low-cristobalite SiO2(101) with 4.9 single silanol groups per square nanometre, reaction O-InMe2* + H2O → O-InMe(OH)* + CH4 (co-reactant's ligand exchange; following O-H* + InMe3 → O-InMe2* + CH4; the grafted In is bonded to one O and one OH of the surface), surface cell area 1.63 nm² / RPBE//r2SCAN+rVV10 (remark: not checked against measurements) / binding energy before reaction (negative if bound): -0.39 eV / reaction energy with both reactants and products at infinite separation: -0.98 eV / reaction energy from separated reactants to adsorbed products, before desorption: -0.84 eV / energy of desorption of the gaseous product: -0.13 eV
Si(111), with one OH on each top Si atom, reaction O-H* + HfCl4 → O-HfCl3* + HCl (first ligand exchange), 1.15 nm² cell / ωB97M-V//r2SCAN+rVV10 (remark: not checked against measurements) / binding energy before reaction (negative if bound): -1.25 eV / reaction energy with both reactants and products at infinite separation: -1.18 eV / reaction energy from separated reactants to adsorbed products, before desorption: -1.23 eV / energy of desorption of the gaseous product: 0.05 eV